Calculated properties

With r²SCAN, we obtain for HgNiPt₄ (P4/mmm) a mean atomic volume of 15.3 Å³/atom.
With GGA-PBEsol, we obtain for CdMgSTe (P3m1) (-0.5% [0001] uniaxial strain) (remark: doubtful) an average high-frequency dielectric constant of 6.262 and a zero-frequency electronic refractive index (directional average) of 2.502.
With AM05, we obtain for Ag₃Ni₅ (Cmmm) (remark: doubtful: it includes the strain energy of another functional's geometry) a formation energy of 0.27 eV atom⁻¹.
Calculations on Ti8CN (Fm-3m) with PET-MAD-S 1.6 (machine-learned potential) yield a mean atomic volume of 14.7 Å³/atom.
With MS1, we obtain for ZnIn4P4S (R3m) a harmonic average of the effective mass of holes over crystal directions of 0.230 m₀.
With GGA-PBEsol, we obtain for sodium indate (R-3m) a theoretical minimum direct band gap of 2.067 eV. As measured, it has a band gap of 3.9 eV (powder).
With rev-vdW-DF2, we obtain for LiNi₅ (P4/mmm) an average DOS within approximately ±0.2 eV of the Fermi level of 1.400 states/eV per atom, a DOS spin polarization near EF of -71.36 % and a maximum spin magnetic moment on a single atom of 0.628 μB.
With GGA-PBEsol, we obtain for LuY₂LaO₆ (P3m1) (under biaxial strain of -0.5% in the (0001) plane) a mean atomic volume of 13.7 Å³/atom.
With HSE12s, we obtain for SnIn₂AgAu₂ (P-4m2) a lowest zone-center optical phonon frequency (negative if imaginary) of 39.88 cm⁻¹.
Calculations on CuRh₂Ir₂ (Cm) (at 20 GPa) with HSE yield an average DOS within approximately ±0.2 eV of the Fermi level of 0.692 states/eV per atom.
Calculations on tantalum (Im-3m) (uniaxial [111] strain of +2.4%, laterally clamped) with r²SCAN yield an ab-plane ρ × λ of 4.479 10⁻¹⁶ Ω m², a c-axis resistivity scaling figure of merit (ρ0λ) of 4.409 10⁻¹⁶ Ω m², an energy difference ΔE with respect to the unstrained lattice of 8.736 meV per atom and a uniaxial stress (+ tensile, − compressive) of 6.792 GPa.
With r²SCAN, we obtain for Zr₂CN (I4₁/amd) a mean atomic volume of 12.6 Å³/atom.
Calculations on MgBa₅ (P4/mmm) with GGA-PBEsol (remark: doubtful) yield a resistivity ρ at 300 K of 130.1 μΩ·cm.
With GGA-PBEsol, we obtain for magnesium orthostannate (Cmc2₁) (at 5 GPa) a lowest zone-center optical phonon frequency (negative if imaginary) of -33.21 cm⁻¹, an average high-frequency dielectric constant of 3.847 and a zero-frequency electronic refractive index (directional average) of 1.961.
Calculations on Zn₄PbS₂Se₃ (R3m) with r2SCAN+rVV10 yield an average electron effective mass of 0.98 m₀.
With GGA-PBEsol, we obtain for In₂SnGeN₄ (I-42m) a mean atomic volume of 15.0 Å³/atom.